With optB88-vdW, we obtain for hexagonal WMo2Se2Te4 [P-6m2, hexagonal] a calculated largest spacing between adjacent energy levels near the Fermi level of 0.547 eV and a calculated E_gap (HOMO-LUMO) of 0.547 eV.

Calculations on a (100)-oriented tetragonal Cs2CuAuBr6 surface [I4/mmm, tetragonal] (3.8 Å thick) with hybrid DFT (HSE06) yield a calculated minimum direct band gap of 1.479 eV.